Calculated properties

crystal; system; theory; remark; standard free energy change ΔG° at 25 °C [kJ/mol]
aqueous conversion of [CeF3(OH)(H2O)3] (pentagonal bipyramidal, singlet) to [CeF3(OH)(H2O)2] (octahedral, singlet); atom balance closed with H2O(liq); LC-ωPBE-D3(BJ)/SMD//B3LYP-D4 with no outer waters; not checked against measurements; -11.3
aqueous conversion of [Au(C2H6NO)(H2O)2]²⁺ (square planar, singlet, ligand bound by 1 alcohol O and 1 amine N) to [Au(C2H7NO)(OH)(H2O)]²⁺ (square planar, singlet, ligand bound by 1 alcohol OH and 1 amine N, protonated at coordinated alcohol O); "balanced by liquid water; ligand, in any protonation state: ethanolamine"; LC-ωPBE-D3(BJ)/SMD//B3LYP-D4 with no outer waters; not checked against measurements; 4.3
aqueous conversion of [CdBr(H2O)5]⁺ (distorted octahedral, singlet) to [CdBr(H2O)4]⁺ (trigonal bipyramidal, singlet); atom balance closed with H2O(liq); PBE0-D3(BJ)/SMD//B3LYP-D4 with no outer waters; not checked against measurements; 1.1
aqueous conversion of [Hg(C6H5N3)(H2O)5]²⁺ (distorted octahedral, singlet, ligand bound by 1 ring N, protonated at ring N) to [Hg(C6H5N3)(H2O)3]²⁺ (seesaw, singlet, ligand bound by 1 ring N, protonated at ring N); "balanced by liquid water; ligand, in any protonation state: benzotriazole"; LC-ωPBE-D3(BJ)/SMD//B3LYP-D4 with no outer waters; not checked against measurements; -11.6
aqueous conversion of [Pd(SO4)2(H2O)2]²⁻ (square planar, singlet, ligand bound by 2 sulfuryl O) to [Pd(SO4)2]²⁻ (square planar, singlet, ligand bound by 4 sulfuryl O); "balanced by liquid water; ligand, in any protonation state: sulfate"; PBE0-D3(BJ)/SMD//B3LYP-D4 with no outer waters; not checked against measurements; -6.4
aqueous conversion of [Ru(C2H3O2)(OH)3(H2O)2] (octahedral, triplet, ligand bound by 1 carboxyl O) to [Ru(C2H3O2)(OH)3(H2O)] (trigonal bipyramidal, singlet, ligand bound by 1 carboxyl O); "balanced by liquid water; ligand, in any protonation state: acetate"; PBE0-D3(BJ)/SMD//B3LYP-D4 with no outer waters; not checked against measurements; -8.7
aqueous conversion of [Co(C6H4O7)(H2O)3]⁻ (octahedral, singlet, ligand bound by 1 alcohol O and 2 carboxyl O) to [Co(C6H5O7)(OH)(H2O)2]⁻ (octahedral, singlet, ligand bound by 1 alcohol O and 2 carboxyl O, protonated at carboxyl O); "balanced by liquid water; ligand, in any protonation state: citrate"; ωB97M-V/SMD//B3LYP-D4 with 12 explicit outer waters and a learned potential's vibrations; "not checked against measurements; unsure by about 10 kJ/mol"; 10.0
aqueous conversion of [Cd(C6H4O2)2(H2O)2]²⁻ (distorted trigonal bipyramidal, singlet, ligand bound by 3 phenolic O) to [Cd(C6H4O2)(C6H5O2)(OH)]²⁻ (tetrahedral, singlet, ligand bound by 3 phenolic O, protonated at phenolic O); "balanced by liquid water; ligand, in any protonation state: catecholate"; r2SCAN-D4/SMD//B3LYP-D4 with no outer waters; not checked against measurements; 5.4
aqueous conversion of [Co(C4H3O6)(H2O)3] (octahedral, singlet, ligand bound by 1 alcohol O and 2 carboxyl O, protonated at alcohol O) to [Co(C4H3O6)(H2O)3] (octahedral, quintet, ligand bound by 1 alcohol OH and 2 carboxyl O, protonated at coordinated alcohol O); ligand, in any protonation state: L-tartrate; ωB97M-V/SMD//B3LYP-D4 with no outer waters; not checked against measurements; 48.4
aqueous conversion of [Mg(C6H6O7)(H2O)3] (octahedral, singlet, ligand bound by 1 alcohol OH and 2 carboxyl O, protonated at carboxyl O and coordinated alcohol O) to [Mg(C6H6O7)(H2O)5] (octahedral, singlet, ligand bound by 1 carboxyl O, protonated at alcohol O and carboxyl O); "balanced by liquid water; ligand, in any protonation state: citrate"; r2SCAN-D4/SMD//B3LYP-D4 with no outer waters; not checked against measurements; 22.1
aqueous conversion of [La(SO4)2(H2O)7]⁻ (capped square antiprismatic, singlet, ligand bound by 2 sulfuryl O) to [La(SO4)2(H2O)6]⁻ (capped square antiprismatic, singlet, ligand bound by 3 sulfuryl O); "balanced by liquid water; ligand, in any protonation state: sulfate"; LC-ωPBE-D3(BJ)/SMD//B3LYP-D4 with no outer waters; not checked against measurements; -8.8
aqueous conversion of [Y(SO4)2(H2O)7]⁻ (capped square antiprismatic, singlet, ligand bound by 2 sulfuryl O) to [Y(SO4)2(H2O)5]⁻ (capped trigonal prismatic, singlet, ligand bound by 2 sulfuryl O); "balanced by liquid water; ligand, in any protonation state: sulfate"; PBE0-D3(BJ)/SMD//B3LYP-D4 with no outer waters; not checked against measurements; -21.3
aqueous conversion of [VO(C5H7O2)(H2O)3]⁺ (distorted octahedral, doublet, ligand bound by 2 carbonyl O) to [VO(C5H7O2)(H2O)2]⁺ (square pyramidal, doublet, ligand bound by 2 carbonyl O); "balanced by liquid water; ligand, in any protonation state: acetylacetonate"; LC-ωPBE-D3(BJ)/SMD//B3LYP-D4 with no outer waters; not checked against measurements; 1.4
aqueous conversion of [Ce(C2HO4)(H2O)8]³⁺ (capped square antiprismatic, singlet, ligand bound by 1 carboxyl O, protonated at carboxyl O) to [Ce(C2HO4)(H2O)6]³⁺ (square antiprismatic, singlet, ligand bound by 2 carboxyl O, protonated at carboxyl O); "balanced by liquid water; ligand, in any protonation state: oxalate"; PBE0-D3(BJ)/SMD//B3LYP-D4 with no outer waters; not checked against measurements; -18.6
aqueous conversion of [Ni(C10H13N2O8)]⁻ (distorted octahedral, triplet, ligand bound by 2 amine N and 4 carboxyl O, protonated at carboxyl O) to [Ni(C10H13N2O8)(H2O)]⁻ (octahedral, triplet, ligand bound by 2 amine N and 3 carboxyl O, protonated at carboxyl O); "balanced by liquid water; ligand, in any protonation state: ethylenediaminetetraacetate"; LC-ωPBE-D3(BJ)/SMD//B3LYP-D4 with no outer waters; not checked against measurements; 10.0
aqueous conversion of [Zr(C3H4O3)(H2O)6]²⁺ (square antiprismatic, singlet, ligand bound by 1 alcohol O and 1 carboxyl O) to [Zr(C3H5O3)(OH)(H2O)5]²⁺ (dodecahedral, singlet, ligand bound by 1 alcohol OH and 1 carboxyl O, protonated at coordinated alcohol O); "balanced by liquid water; ligand, in any protonation state: L-lactate"; LC-ωPBE-D3(BJ)/SMD//B3LYP-D4 with no outer waters; not checked against measurements; 7.3
the aqueous conversion of [Fe(C10H13N2O8)(H2O)] (distorted octahedral, sextet, ligand bound by 2 amine N and 3 carboxyl O, protonated at carboxyl O) to [Fe(C10H13N2O8)(H2O)] (pentagonal bipyramidal, sextet, ligand bound by 2 amine N and 4 carboxyl O, protonated at carboxyl O); ligand, in any protonation state: ethylenediaminetetraacetate; ωB97M-V/SMD//B3LYP-D4 with no outer waters; not checked against measurements; -9.7
the aqueous conversion of [Cu(H2PO4)3(H2O)2]⁻ (square pyramidal, doublet, ligand bound by 3 phosphoryl O, protonated at phosphoryl O ×6) to [Cu(H2PO4)3(H2O)3]⁻ (octahedral, doublet, ligand bound by 2 phosphoryl O and 1 phosphoryl OH, protonated at coordinated phosphoryl O and phosphoryl O ×5); "balanced by liquid water; ligand, in any protonation state: phosphate"; ωB97M-V/SMD//B3LYP-D4 with no outer waters; not checked against measurements; 34.2
aqueous conversion of [TiF2(OH)2(H2O)2]⁻ (distorted octahedral, doublet) to [TiF2(OH)2(H2O)]⁻ (trigonal bipyramidal, doublet); atom balance closed with H2O(liq); ωB97M-V/SMD//B3LYP-D4 with no outer waters; not checked against measurements; -0.3
aqueous conversion of [Ce(C4H2O4)(H2O)8]⁺ (capped square antiprismatic, doublet, ligand bound by 1 carboxyl O) to [Ce(C4H2O4)(H2O)6]⁺ (square antiprismatic, doublet, ligand bound by 2 carboxyl O); "balanced by liquid water; ligand, in any protonation state: maleate"; LC-ωPBE-D3(BJ)/SMD//B3LYP-D4 with no outer waters; not checked against measurements; -24.0
the aqueous conversion of [MoO2(C3H2O4)(C3H3O4)(H2O)]⁻ (distorted octahedral, singlet, ligand bound by 3 carboxyl O, protonated at carboxyl O) to [MoO2(C3H2O4)(C3H3O4)]⁻ (octahedral, singlet, ligand bound by 4 carboxyl O, protonated at carboxyl O); "balanced by liquid water; ligand, in any protonation state: malonate"; r2SCAN-D4/SMD//B3LYP-D4 with no outer waters; not checked against measurements; -1.0
aqueous conversion of [Au(C10H13N2O8)(OH)]⁻ (distorted square pyramidal, singlet, ligand bound by 2 amine N and 2 carboxyl O, protonated at carboxyl O) to [Au(C10H12N2O8)]⁻ (square planar, singlet, ligand bound by 2 amine N and 2 carboxyl O); "balanced by liquid water; ligand, in any protonation state: ethylenediaminetetraacetate"; PBE0-D3(BJ)/SMD//B3LYP-D4 with no outer waters; not checked against measurements; -7.6
aqueous conversion of [Cd(C4H5O6)(H2O)6]⁺ (capped trigonal prismatic, singlet, ligand bound by 1 carboxyl O, protonated at alcohol O ×2 and carboxyl O) to [Cd(C4H5O6)(H2O)5]⁺ (octahedral, singlet, ligand bound by 1 carboxyl O, protonated at alcohol O ×2 and carboxyl O); "balanced by liquid water; ligand, in any protonation state: L-tartrate"; PBE0-D3(BJ)/SMD//B3LYP-D4 with no outer waters; not checked against measurements; -21.4
the aqueous conversion of [Zr(C4H4O5)(H2O)5]²⁺ (distorted capped trigonal prismatic, singlet, ligand bound by 1 alcohol O and 1 carboxyl O, protonated at carboxyl O) to [Zr(C4H4O5)(H2O)6]²⁺ (dodecahedral, singlet, ligand bound by 1 alcohol O and 1 carboxyl O, protonated at carboxyl O); "balanced by liquid water; ligand, in any protonation state: L-malate"; LC-ωPBE-D3(BJ)/SMD//B3LYP-D4 with no outer waters; not checked against measurements; 9.1